[PBE] In3GaPSb3 (space group Pmm2), neutral Sb_P defect, relative to the pure elements, supercell of 32 atoms: E_f = -0.07 eV
[PBE+D3(BJ)] MgCdZn4O6 (space group R3) (remark: doubtful: it includes the strain energy of another functional's geometry): mixing enthalpy with respect to R3 MgZn2O3 and R3 CdZn2O3 = 0.848 meV per atom
[HSE06@PBE] lanthanum lutetium oxide(11-20) slab (space group P3m1), 5.6 Å thick film: ionization energy = 5.43 eV
[MACE-MPA-0 (machine-learned potential)] Ga3Sc2AlN6 (space group P31m), (10-10) surface, 9.9 Å film: surface energy σ = 1.34 J/m^2
[PBE] carborundum(10-10) slab (space group P63/mmc), 12.4 Å thick film: surface energy σ = 2.97 J/m^2; vs experiment: SiC (phase not stated): mean surface energy 2.8 J/m² (ceramic)
[PBEsol] neodymium hexaboride (space group Pm-3m), neutral V_B defect, periodic cell with 28 atoms (remark: doubtful): electronic DOS in a window of about ±0.4 eV centered on the Fermi energy = 0.900 states/eV per atom
[PBE] Al3In2Ga3N8 (space group P-4) (remark: doubtful): hole eff. mass (directional harmonic avg.) = 1.345 m0
[PBE] TiCu, thin (001)-oriented layer, ca. 12 Å thick, outermost titanium exchanged for zirconium: electron work function = 4.00 eV
[PBEsol] AgTa2Sb3 (space group P-4m2), neutral Sb vacancy (8-fold site), 24-atom cell: average outward displacement of the defect's nearest neighbors = -0.145 Å, greatest distance moved by any host atom = 0.358 Å
[PBEsol] monoclinic InGaO3(100) slab, 19.1 Å thick film: average nearest-neighbor distance = 1.906 Å, separation of the film's two opposite outermost atomic planes = 17.01 Å, minimum interatomic distance = 1.824 Å
[PBEsol] Al6SbP2As3 (space group Cm) (remark: doubtful: it includes the strain energy of another functional's geometry): formation energy per atom = -0.42 eV atom⁻¹
[PBEsol] HfZrN2 (space group C2/m) (remark: doubtful: it includes the strain energy of another functional's geometry): formation energy per atom = -2.17 eV atom⁻¹
[PET-OMat-S (machine-learned potential)] Ti3MoN2 (space group Imm2): polycrystalline shear modulus in the Voigt-Reuss-Hill approximation = 77.46 GPa, E_VRH = 203.2 GPa
[HSE06@PBE] monoclinic aluminium niobate(001) slab (space group C2/m), 12.3 Å thick film: computed Eg = 5.33 eV
[PBE] β-zirconium monosilicide(010) slab (space group Cmcm), 10.0 Å thick film: average nearest-neighbor distance = 2.675 Å, separation of the film's two opposite outermost atomic planes = 7.452 Å, minimum interatomic distance = 2.650 Å
[TPSS] Y2SiGeO7 (space group Cm): hole eff. mass (directional harmonic avg.) = 2.895 m0
[PBE] Al3Ta3N8 (space group R-3m), C_N defect (next to 3 Al and 1 Ta), 1 of 16 replaced: total spin magnetic moment of the cell = 0.998 μB, largest local magnetic moment (spin contribution) = 0.312 μB
[optB86b-vdW] Sn4SeS7 (space group P3m1), 2D sheet, N = 2 layers: computed Eg = 1.23 eV
[PBE] Cu2As (space group P4/nmm): electronic DOS in a window of about ±0.4 eV centered on the Fermi energy = 0.301 states/eV per atom
[PBEsol+D3(BJ)] Zn2AsBr (space group R3m), (11-20) surface, 8.1 Å film: surface energy σ = 0.49 J/m^2
[r2SCAN] Ti8C5 (space group R-3m), neutral V_Ti defect (4-fold site), 26-atom host supercell, Ti-rich regime: E_f = 6.18 eV
[vdW-DF-cx] Ga6PAs5 (space group P3m1) (remark: doubtful: it includes the strain energy of another functional's geometry): formation energy per atom = -0.31 eV atom⁻¹
[HSE06] Sb8PTe11, 2D sheet: computed largest eigenvalue gap in the neighborhood of the Fermi level = 0.966 eV, computed highest occupied to lowest unoccupied eigenvalue gap = 0.000 eV, largest local magnetic moment (spin contribution) = 0.115 μB
[PBEsol] YSc3In2P5N (space group C2/m): crystal density = 4.631 g/cm^3, average nearest-neighbor distance = 2.477 Å, unit cell dimension a = 11.86 Å, cell length b = 5.338 Å, lattice constant c = 7.480 Å, interaxial angle β in the conventional cell = 109.5 degrees